First-principles data

Calculations on MnTaGe4 (C2/m) with DFT (LDA) yield a magnetic moment of 0.14 μB/atom. With DFT (LDA), we obtain for Sn4VS10 (C2/m) a magnetic moment of 0.07 μB/atom. With DFT (PBEsol), we obtain for CrTaHfN3(010) surface (Imm2) (4.4-Å-thick slab) a magnetic moment of 0.41 μB/atom. Calculations on the (11-20) surface of GdYSb2 (R-3m) (4.4 Å film) with DFT (PBE) yield a magnetic moment of 1.75 μB/atom. Calculations on CrGeTe2(001) surface (Pnnm) (8.1-Å-thick slab) with DFT (PBEsol) yield a magnetic moment of 1.00 μB/atom. Calculations on K4MnZnTe4 (I222) with mBJ yield a magnetic moment of 0.50 μB/atom. Calculations on L12 Ni3Fe (Pm-3m) with DFT (PBEsol) yield a magnetic moment of 1.18 μB/atom. Experimentally, Ni3Fe (Pm-3m) has a saturation moment per atom of 1.22 μB (single crystal, 300 K, atomically ordered, volume magnetization). With DFT (LDA), we obtain for ZnMn(110) surface (Pm-3m) (8.3-Å-thick slab) a magnetic moment of 1.50 μB/atom. Calculations on NbMoCo4 (F-43m) with DFT (r2SCAN) yield a magnetic moment of 1.27 μB/atom. With DFT (LDA), we obtain for L12 Ni3Mn a magnetic moment of 1.01 μB/atom. Experimentally, it has a saturation moment per atom of 1.02 μB (atomically ordered). With PBE+D3(BJ), we obtain for a sheet of NiPS3 (C2/m) (2 layers) (remark: not the ground state) a magnetic moment of 0.39 μB/atom. Calculations on Ni2FeMn (Pmmm) with LDA (VWN) yield a magnetic moment of 1.81 μB/atom. With DFT (r2SCAN), we obtain for Al2CuCo(110) surface (P4/mmm) (10.2-Å-thick slab) a magnetic moment of 0.17 μB/atom. Calculations on PtCoAl (I4mm) with DFT (PBEsol) yield a magnetic moment of 0.27 μB/atom. Calculations on NiPt2Pd(110) surface (Pmmm) (8.9-Å-thick slab) with WC yield a magnetic moment of 0.39 μB/atom. Calculations on fcc cobalt metal with optB88-vdW yield a magnetic moment of 1.60 μB/atom. In the lab, it shows a saturation moment per atom of 1.7 μB (close-packed cubic).